HSE06 hybrid DFT gives HgSnSe2 (P4/mmm) a volume of 25.1 Å³ per atom. r2SCAN meta-GGA predicts that LiInCu₄ (F-43m) has a lowest optical phonon at the zone centre (negative if imaginary) of 90.33 cm⁻¹.